Computed values

[r2SCAN+rVV10] film of hexagonal NbAu2 (11-20) on cubic MgSe (100) (remark: this method failed a lab check: work of separation): interfacial work of separation = 1.34 J/m²
[r2SCAN+rVV10] film of L12 CuAu3 (111) on rhombohedral Ge4As2Te7 (0001) (remark: this method failed a lab check: work of separation): interfacial work of separation = 0.84 J/m²
[r2SCAN+rVV10] K(110) on B-ended ScB2(11−21) (aluminium diboride structure): interfacial work of separation = 1.28 J/m², work of adhesion (capped at twice the metal surface energy) = 0.26 J/m², Young's contact angle = 0 deg, interfacial spacing d = 1.94 angstrom
[r2SCAN+rVV10] film of tetragonal PbTiO3 (100) on stannite Cu2CdSnTe4 (001): interfacial work of separation = 0.55 J/m², shortest interatomic distance across the interface = 1.96 angstrom, interface dipole potential = -0.41 eV
[r2SCAN+rVV10] film of perovskite GdScO3 (100) on orthorhombic Bi2S3 (100): interfacial work of separation = 0.68 J/m², shortest interatomic distance across the interface = 2.38 angstrom, interface dipole potential = -0.50 eV
[r2SCAN+rVV10] film of hexagonal Tm (0001) on cubic ZrO2 (111) (remark: this method failed a lab check: work of separation): interfacial work of separation = 2.33 J/m²
[r2SCAN+rVV10] Fm-3m HfN(100) on Fddd Sc2S3(001) (remark: this method failed a lab check: work of separation): interfacial work of separation = 1.28 J/m²
[r2SCAN+rVV10] Al (001) bonded to Ga2O3 (010) (β-gallia type) (remark: this method failed its lab check): interfacial work of separation = 2.52 J/m², work of adhesion (capped at twice the metal surface energy) = 2.39 J/m², Young's contact angle = 0 deg
[r2SCAN+rVV10] film of tetragonal Ba2CaWO6 (001) on tetragonal Pb2ZrTiO6 (110) [perovskite (100)]: interfacial work of separation = 2.81 J/m², shortest interatomic distance across the interface = 1.84 angstrom, interface dipole potential = -1.88 eV
[r2SCAN+rVV10] Fd-3m Ti2C(100) on P42/mnm RuO2(110): interfacial work of separation = 6.51 J/m², shortest interatomic distance across the interface = 1.95 angstrom, Φ(Ti2C) − Φ(RuO2) = -1.73 eV
[r2SCAN+rVV10] P4/nmm HfSiS(001) on F-43m InP(110) (remark: this method failed a lab check: work of separation): interfacial work of separation = 0.30 J/m²
[r2SCAN+rVV10] Pmc21 AlGaN2(100) [wurtzite (11-20)] on Fd-3m Si(110): interfacial work of separation = 2.60 J/m², shortest interatomic distance across the interface = 1.79 angstrom, interface dipole potential = -0.65 eV
[r2SCAN+rVV10] film of hexagonal MoSe2 (0001) on cubic ZnSe (110): interfacial work of separation = 0.24 J/m², shortest interatomic distance across the interface = 3.53 angstrom, interface dipole potential = -0.02 eV
[r2SCAN+rVV10] film of hexagonal TaSi2 (0001) on cubic SrMg (110): interfacial work of separation = 2.03 J/m², shortest interatomic distance across the interface = 2.64 angstrom, Φ(TaSi2) − Φ(SrMg) = 1.39 eV
[r2SCAN+rVV10] Fe (110) bonded to Co2Si-type Ni2Si (100): interfacial work of separation = 4.13 J/m², work of adhesion (capped at twice the metal surface energy) = 4.13 J/m², Young's contact angle = 63 deg, interfacial spacing d = 1.84 angstrom
[r2SCAN+rVV10] film of trigonal ZrTe2 (0001) on hexagonal MoS2 (0001) (remark: this method failed a lab check: work of separation): interfacial work of separation = 0.27 J/m²
[r2SCAN+rVV10] film of cubic NbRuSb (100) on orthorhombic Ba5Sb4 (100): interfacial work of separation = 1.60 J/m², shortest interatomic distance across the interface = 2.76 angstrom, interface dipole potential = 0.00 eV
[r2SCAN+rVV10] film of bcc Nb (110) on orthorhombic LaInO3 (100) (remark: this method failed a lab check: work of separation): interfacial work of separation = 3.11 J/m²
[r2SCAN+rVV10] film of spinel ZnRh2O4 (110) on tetragonal HfO2 (100): interfacial work of separation = 2.66 J/m², shortest interatomic distance across the interface = 1.94 angstrom, interface dipole potential = 0.98 eV
[r2SCAN+rVV10] Cu (001) bonded to MnP-type PtSi (210): interfacial work of separation = 2.85 J/m², work of adhesion (capped at twice the metal surface energy) = 2.85 J/m², Young's contact angle = 66 deg, interfacial spacing d = 1.51 angstrom
[r2SCAN+rVV10] film of cubic antiperovskite Ca3PN (110) on double perovskite Ca3WO6 (10-1): interfacial work of separation = 1.09 J/m², shortest interatomic distance across the interface = 2.35 angstrom, interface dipole potential = -1.33 eV
[r2SCAN+rVV10] film of tetragonal Sn (100) on trigonal Sb2Te (0001): interfacial work of separation = 0.50 J/m², shortest interatomic distance across the interface = 3.12 angstrom, Φ(Sn) − Φ(Sb2Te) = -0.13 eV
[r2SCAN+rVV10] film of rhombohedral LiPb (11-20) on tetragonal MnIr (110): interfacial work of separation = 2.58 J/m², shortest interatomic distance across the interface = 2.67 angstrom, Φ(LiPb) − Φ(MnIr) = -1.03 eV
[r2SCAN+rVV10] RuAl(110) on CaZrO3(001) (orthorhombic perovskite structure) (remark: this method failed a lab check: a work of adhesion's change between two substrates): interfacial work of separation = 1.47 J/m², work of adhesion (capped at twice the metal surface energy) = 1.47 J/m², Young's contact angle = 117 deg